compound & symmetry & system & theory & remark & result & measured \\
\hline
Pt4CoAl3 & P3m1 & on the lattice of Rh4CoAl3 & PBE & - & density of states within about 0.2 eV of the Fermi energy 0.625 states/eV per atom; electron spin polarization in an energy window around E$_{F}$ -25.52 %; largest on-site spin moment 0.933 μB & - \\
tetragonal TiNbN$_{2}$ & P4/mmm, no. 123 & +1% uniaxial strain along [100] & PBE & - & density of states within about 0.2 eV of the Fermi energy 0.476 states/eV per atom; mean Fermi speed 7.663 10⁵ m/s; uniaxial stress σ (positive in tension) 2.753 GPa & - \\
monoclinic Ag$_{2}$Ni$_{3}$Sn$_{2}$ & C2/m, no. 12 & +1.5% uniaxial strain along [010] & rSCAN & - & density of states within about 0.2 eV of the Fermi energy 0.581 states/eV per atom; E$_{strain}$ 0.897 meV atom⁻¹; uniaxial stress σ (positive in tension) 1.108 GPa & - \\
hexagonal SbIn$_{2}$Bi$_{3}$ & P$\bar{6}$m2, no. 187 & - & PBE & doubtful & density of states within about 0.2 eV of the Fermi energy 0.610 states/eV per atom & - \\
monoclinic TiVGeSi$_{3}$ & C2, no. 5 & -0.8% uniaxial strain along [001] & PBE & - & density of states within about 0.2 eV of the Fermi energy 0.344 states/eV per atom; E$_{strain}$ 0.928 meV atom⁻¹; uniaxial stress σ (positive in tension) -2.650 GPa & - \\
orthorhombic PtSn$_{4}$ & Ccce, no. 68 & - & PBE & - & density of states within about 0.2 eV of the Fermi energy 0.354 states/eV per atom & - \\
rhombohedral TaNb$_{3}$CP$_{3}$ & R3m, no. 160 & - & LDA (VWN) & - & density of states within about 0.2 eV of the Fermi energy 0.553 states/eV per atom & - \\
delta-AuSn & - & +3% biaxial strain in the (10-10) plane & LDA & - & density of states within about 0.2 eV of the Fermi energy 0.347 states/eV per atom; mean Fermi speed 10.95 10⁵ m/s & - \\
monoclinic TiMoS$_{3}$ & P2$_{1}$/m, no. 11 & -2.25% biaxial strain in the (001) plane & r²SCAN & - & density of states within about 0.2 eV of the Fermi energy 0.335 states/eV per atom; E$_{strain}$ 11.27 meV atom⁻¹; mean biaxial stress (tension positive) -4.684 GPa & - \\
cubic tetranickel nitride (Ni$_{4}$N) & P$\bar{4}$3m, no. 215 & - & LDA & - & density of states within about 0.2 eV of the Fermi energy 0.897 states/eV per atom & - \\
NiAs-type molybdenum mononitride & - & -1.6% biaxial strain in the (10-10) plane & PBEsol & - & density of states within about 0.2 eV of the Fermi energy 0.451 states/eV per atom; mean Fermi speed 7.175 10⁵ m/s; E$_{strain}$ 13.11 meV atom⁻¹; mean biaxial stress (tension positive) -13.39 GPa & - \\
tetragonal Mn$_{2}$Rh$_{3}$Au$_{3}$ & P$\bar{4}$m2, no. 115 & - & LDA (VWN) & - & density of states within about 0.2 eV of the Fermi energy 1.037 states/eV per atom; electron spin polarization in an energy window around E$_{F}$ 38.61 %; largest on-site spin moment 3.688 μB & - \\
high-temperature hexagonal cesium trichlorocuprate(II) & - & - & PBE & - & density of states within about 0.2 eV of the Fermi energy 0.817 states/eV per atom; electron spin polarization in an energy window around E$_{F}$ -98.53 %; largest on-site spin moment 0.531 μB & CsCuCl3 (hexagonal, P6122): ordered moment 0.58 μB (for Cu, 4.2 K) \\
orthorhombic ordered W$_{0.5}$Mo$_{0.5}$Ni & Pmm2, no. 25 & - & LDA & - & density of states within about 0.2 eV of the Fermi energy 0.846 states/eV per atom & - \\
rhombohedral TiAl$_{4}$ & R$\bar{3}$m, no. 166 & - & PBE & - & density of states within about 0.2 eV of the Fermi energy 0.575 states/eV per atom; Drude plasma energy ħω_p averaged over directions 5.916 eV; bare in-plane plasma frequency ω$_{p}$,ab 6.863 eV; free-carrier plasma energy in the c direction 3.285 eV; product of resistivity and electron mean free path, averaged over directions 10.28 10⁻¹⁶ Ω m²; product of resistivity and electron mean free path in the ab plane 7.935 10⁻¹⁶ Ω m² & - \\
bcc ruthenium metal & - & - & revPBE & - & density of states within about 0.2 eV of the Fermi energy 2.047 states/eV per atom & - \\